First-principles data

crystal & space group & system & method & remark & result & lab value \\
\hline
Ti2CdPb & P4/mmm, #123 & - & DFT-PBE & - & volumetric mass density 8.733 g/cm^3; mean nearest-neighbor separation 3.030 Å & - \\
NbAsO5 & P4/nmm & +2% uniaxial strain along [110] & DFT-PBE & - & strain energy per atom 2.181 meV per atom; stress along the uniaxial loading direction (positive for tension) 2.694 GPa & - \\
ordered W0.5Mo0.5N & C2/c, #15 & - & AM05 & doubtful: the cells may differ in a second way, such as a distortion that only some of them made, so their differences needn't come from the stated change & DOS near E_F (about ±0.4 eV) 0.453 states/eV per atom & - \\
AgYO2 & R-3m, #166 & - & DFT-PBEsol & - & lowest zone-center optical phonon frequency (negative if imaginary) 44.91 cm-1 & - \\
In4AsN3 & P-43m & - & GFN1-xTB (tight binding) & - & atomic volume 19 Å³ per atom & - \\
ordered Sn0.25Ge0.75O2 & Cmmm, #65 & under uniaxial strain of -1.5% in the [001] direction & r²SCAN+D3(BJ) & - & electron effective mass m* 0.25 m_0 & - \\
antiperovskite Ti3TlN & - & - & DFT-r2SCAN & - & G_H 14.55 GPa; Hill-averaged Young's modulus 42.41 GPa; single-crystal elastic constant C11 168.7 GPa; single-crystal elastic constant C12 163.3 GPa; single-crystal elastic constant C44 36.58 GPa; Poisson's ratio from the Hill-averaged bulk and shear moduli 0.457 & - \\
10H-SiC & P3m1, #156 & under uniaxial strain of +1% in the [0001] direction & HSE06@PBE & - & calculated band gap E_g 2.9 eV & unstrained SiC (4H, P63mc): band gap = 3.2 eV (indirect) \\
BaHfNi4Al6 & P6/mmm & +2.4% biaxial strain in the (0001) plane & SevenNet-0 (machine-learned potential) & - & atomic volume 17 Å³ per atom & - \\
PtNiGe3 & P3m1, #156 & - & DFT-r2SCAN & doubtful: it includes the strain energy of another functional's geometry & E_f -0.1 eV atom⁻¹ & - \\
rock-salt AgCl & - & pressure: 1 GPa & GFN1-xTB (tight binding) & - & electron effective mass m* 0.72 m_0 & AgCl (Fm-3m) at ambient pressure: electron mass = 0.41 m_e (polaron) \\
NiAl & P-6m2 & - & DFT-PBE & - & volumetric mass density 5.649 g/cm^3; mean nearest-neighbor separation 2.486 Å; cell parameter a 2.761 Å; cell length c 3.816 Å; Ni-site bond length averaged over the 12 nearest neighbours 2.623 Å & NiAl (B2, Pm-3m): density = 5.9 g/cm³ (approximate) \\
MgZrAgTl & F-43m, #216 & - & DFT (LDA) & - & atomic volume 20 Å³ per atom & - \\
Pd2In7Sn3 & P3m1, #156 & - & DFT-PBEsol & - & E_f -0.1 eV atom⁻¹ & - \\
BiCuSeO & P4/nmm, #129 & pressure: 10 GPa & DFT (LDA) & - & atomic volume 15 Å³ per atom & - \\
InAl5N5Sb & P3m1, #156 & - & DFT-PBEsol & - & atomic volume 13 Å³ per atom & - \\
Zr2TeS2Se & - & sheet, on the lattice of Sn2TeS2Se & DFT-PBEsol & - & mean nearest-neighbor separation 2.622 Å; thickness excluding van der Waals radii 3.411 Å; Zr-site bond length averaged over the 6 nearest neighbours 2.676 Å & - \\
ordered Hf0.25Zr0.75O2 & Amm2, #38 & biaxial ε_∥ = -1%, (001) plane & SevenNet-0 (machine-learned potential) & - & strain energy per atom 3.734 meV per atom; direction-averaged in-plane stress σ_ip (positive for tension) -5.153 GPa & - \\
FePtNi6 & Fm-3m, #225 & -4.5% strain along the [111] axis, no transverse cell relaxation & DFT-PBEsol & - & DOS near E_F (about ±0.2 eV) 1.097 states/eV per atom; spin polarisation near the Fermi level -65.08 %; largest on-site spin moment 2.918 μ_B; strain energy per atom 34.31 meV per atom; stress along the uniaxial loading direction (positive for tension) -22.93 GPa & - \\
Bi3Te2S & P-3m1 & - & PBE+D3 & - & atomic volume 32 Å³ per atom & - \\
InGaN2 & P3m1 & at 6 GPa & GFN1-xTB (tight binding) & - & lowest zone-center optical phonon frequency (negative if imaginary) 75.04 cm-1 & - \\
iridarsenite (IrAs2) & P2_1/c, #14 & - & WC & - & directionally averaged hole effective mass (harmonic mean) 0.490 m_0 & - \\
TiSi & Cmmm & -1% biaxial strain in the (010) plane & DFT-PBEsol & - & atomic volume 14 Å³ per atom & - \\
KScZr2O6 & P4/mmm, #123 & - & DFT-r2SCAN & - & atomic volume 13 Å³ per atom & - \\
Ti4C3N & Pm-3m & - & SevenNet-0 (machine-learned potential) & - & B_0 272 GPa & - \\
ordered Ga0.5Al1.5O3 & Cm, #8 & - & SevenNet-l3i5 (machine-learned potential) & - & atomic volume 10 Å³ per atom & - \\
YbMn2Sb2 & P-3m1, #164 & - & r²SCAN+rVV10 & 4f moments left out & magnetic moment per atom 0.0 μ_B/atom & - \\
CrOBr & - & two-dimensional structure & DFT-PBEsol & - & E_vac − E_VBM 5.1 eV & - \\
Mn2Pt3Ni3 & P4mm, #99 & - & vdW-DF-C09 & - & DOS near E_F (about ±0.2 eV) 1.022 states/eV per atom; spin polarisation near the Fermi level 17.15 %; largest on-site spin moment 3.536 μ_B & - \\
PbCdI4 & P3m1, #156 & biaxial ε_∥ = +3.6%, (0001) plane & PET-OMAD-S+D3(BJ) (machine-learned potential) & - & atomic volume 36 Å³ per atom & - \\
Ti2Ni2GeSi & P21/m & -0.5% biaxial strain in the (010) plane & DFT-r2SCAN & - & atomic volume 13 Å³ per atom & - \\
Gd2CoAl3 & P6_3/mmc, #194 & - & PBE+U & - & atomic volume 19 Å³ per atom & - \\